Calculated properties

Calculations on MgFeTe2 [P3m1] with PET-OMat-S (machine-learned potential) yield a lowest Γ-point phonon frequency excluding acoustic modes (imaginary reported as negative) of 14.94 cm⁻¹.
Calculations on In$_3$GaN$_3$As [P3m1] (applied [0001]–[11$\bar{2}$0] shear of +1.5%) with GFN1-xTB (tight binding) yield a lowest Γ-point phonon frequency excluding acoustic modes (imaginary reported as negative) of 23.32 cm⁻¹.
With DFT-PBEsol, we obtain for Sr$_2$OsH$_6$ [Fm$\bar{3}$m] a lowest Γ-point phonon frequency excluding acoustic modes (imaginary reported as negative) of 132.4 cm⁻¹ and an orientationally averaged electronic relative permittivity ε$_r$,∞ of 4.422.
Calculations on ZrGeSi2O8 [Pm] with PET-OMAD-S (machine-learned potential) yield a lowest Γ-point phonon frequency excluding acoustic modes (imaginary reported as negative) of 141.4 cm⁻¹.
Calculations on cuprous oxide (Cu$_2$O) [Pn$\bar{3}$m] (under biaxial strain of +4.5% in the (001) plane, other dimensions fixed) with DFT-PBE yield a lowest Γ-point phonon frequency excluding acoustic modes (imaginary reported as negative) of 66.83 cm⁻¹.
Calculations on NiAl [R-3m] (+1.6% biaxial strain in the (0001) plane) with PET-OMat-S (machine-learned potential) yield a lowest Γ-point phonon frequency excluding acoustic modes (imaginary reported as negative) of 195.3 cm⁻¹.
Calculations on WMoSe3Te [P3m1] (-0.75% uniaxial strain along [1-100]) with PET-OMat-S+D3(BJ) (machine-learned potential) yield a lowest Γ-point phonon frequency excluding acoustic modes (imaginary reported as negative) of 24.01 cm⁻¹.
With DFT (r2SCAN), we obtain for MgHgSeTe [R3m] (-4.5% uniaxial strain along [1-100]) a lowest Γ-point phonon frequency excluding acoustic modes (imaginary reported as negative) of 29.37 cm⁻¹.
With vdW-DF-cx, we obtain for Li2PbSn [P4/mmm] (-3% uniaxial strain along [110]) a lowest Γ-point phonon frequency excluding acoustic modes (imaginary reported as negative) of 24.72 cm⁻¹.
Calculations on WC-type molybdenum phosphide (biaxial ε$_∥$ = -1.2%, (0001) plane) with DFT-PBE yield a lowest Γ-point phonon frequency excluding acoustic modes (imaginary reported as negative) of 402.0 cm⁻¹.
Calculations on thallium arsenic selenide (Tl$_3$AsSe$_3$) [R3m] (biaxial ε$_∥$ = +2%, (10$\bar{1}$0) plane) with DFT-PBE yield a lowest Γ-point phonon frequency excluding acoustic modes (imaginary reported as negative) of 18.11 cm⁻¹.
With PET-OMAD-S (machine-learned potential), we obtain for PtPbSeTe [P4/mmm] a lowest Γ-point phonon frequency excluding acoustic modes (imaginary reported as negative) of -69.11 cm⁻¹.
Calculations on ZrAgZnC$_2$ [I$\bar{4}$m2] (under 3 GPa) with MACE-MPA-0 (machine-learned potential) yield a lowest Γ-point phonon frequency excluding acoustic modes (imaginary reported as negative) of 43.62 cm⁻¹.
With PET-OMat-S (machine-learned potential), we obtain for Cd$_3$ZnS$_4$ [P3m1] (lattice fixed to that of Cd$_3$ZnSe$_4$) a lowest Γ-point phonon frequency excluding acoustic modes (imaginary reported as negative) of 38.45 cm⁻¹.
Calculations on hexagonal barium iodide with PBE+D3(BJ) yield a lowest Γ-point phonon frequency excluding acoustic modes (imaginary reported as negative) of 34.12 cm⁻¹, an orientationally averaged electronic relative permittivity ε$_r$,∞ of 4.530, a direction-averaged n(0) of 2.128 and a double refraction (n$_e$ − n$_o$) of -0.036.
Calculations on 4H-germanium (under biaxial strain of -4.5% in the (0001) plane, other dimensions fixed) with GFN1-xTB (tight binding) yield a lowest Γ-point phonon frequency excluding acoustic modes (imaginary reported as negative) of 29.40 cm⁻¹.
Calculations on In$_2$WO$_6$ [P4$_2$/mnm] (biaxial ε$_∥$ = -1%, (001) plane) with PET-MAD-S 1.6 (machine-learned potential) yield a lowest Γ-point phonon frequency excluding acoustic modes (imaginary reported as negative) of 69.76 cm⁻¹.
Calculations on In$_2$PAs [P3m1] (biaxial ε$_∥$ = +1%, (0001) plane) with DFT-PBEsol yield a lowest Γ-point phonon frequency excluding acoustic modes (imaginary reported as negative) of 29.25 cm⁻¹.
Calculations on Nb4CrN5 [R-3m] with PET-OMat-S (machine-learned potential) yield a lowest Γ-point phonon frequency excluding acoustic modes (imaginary reported as negative) of -55.23 cm⁻¹.
With GFN1-xTB (tight binding), we obtain for hcp iridium (under biaxial strain of +2% in the (0001) plane, other dimensions fixed) a lowest Γ-point phonon frequency excluding acoustic modes (imaginary reported as negative) of 59.41 cm⁻¹.
Calculations on Ag$_3$CuBr$_4$ [R$\bar{3}$m] with DFT-PBE yield a lowest Γ-point phonon frequency excluding acoustic modes (imaginary reported as negative) of -36.36 cm⁻¹.
With SevenNet-0 (machine-learned potential), we obtain for Ir$_2$RuCuAl$_8$ [Cmmm] a lowest Γ-point phonon frequency excluding acoustic modes (imaginary reported as negative) of -92.93 cm⁻¹.
With MACE-MPA-0 (machine-learned potential), we obtain for InAu$_2$Sn [F$\bar{4}$3m] a lowest Γ-point phonon frequency excluding acoustic modes (imaginary reported as negative) of 45.41 cm⁻¹.
With DFT (r2SCAN), we obtain for a 2D sheet of tin disulfide (SnS$_2$) (biaxial in-plane strain ε = +3%) a lowest Γ-point phonon frequency excluding acoustic modes (imaginary reported as negative) of 194.1 cm⁻¹.
With SevenNet-0 (machine-learned potential), we obtain for Zn$_2$SSe [P3m1] (biaxial ε$_∥$ = -1%, (0001) plane) a lowest Γ-point phonon frequency excluding acoustic modes (imaginary reported as negative) of 66.73 cm⁻¹.
Calculations on Ni$_2$GeO$_4$F$_2$ [Pnma] with CHGNet 0.3.0 (machine-learned potential) yield a lowest Γ-point phonon frequency excluding acoustic modes (imaginary reported as negative) of 63.97 cm⁻¹.
With DFT (LDA), we obtain for LaNi2Ge2 [I4/mmm] a lowest Γ-point phonon frequency excluding acoustic modes (imaginary reported as negative) of 36.00 cm⁻¹.
Calculations on rocksalt hafnium nitride [Fm$\bar{3}$m] (biaxial ε$_∥$ = +1.2%, (001) plane) with DFT-PBEsol yield a lowest Γ-point phonon frequency excluding acoustic modes (imaginary reported as negative) of 475.6 cm⁻¹.
With GFN1-xTB (tight binding), we obtain for In$_4$Al$_3$P$_7$ [R3m] a lowest Γ-point phonon frequency excluding acoustic modes (imaginary reported as negative) of 29.38 cm⁻¹.
With DFT (LDA), we obtain for ZrMoS4 [P-6m2] (-0.8% biaxial strain in the (0001) plane) a lowest Γ-point phonon frequency excluding acoustic modes (imaginary reported as negative) of 25.99 cm⁻¹.
Calculations on Ba$_2$SbI [P4/mmm] (biaxial ε$_∥$ = +0.8%, (001) plane) with PET-OMAD-S (machine-learned potential) yield a lowest Γ-point phonon frequency excluding acoustic modes (imaginary reported as negative) of 30.54 cm⁻¹.
With PET-MAD-S 1.6+D3(BJ) (machine-learned potential), we obtain for LiGaAsCl [I2$_1$2$_1$2$_1$] a lowest Γ-point phonon frequency excluding acoustic modes (imaginary reported as negative) of 80.10 cm⁻¹.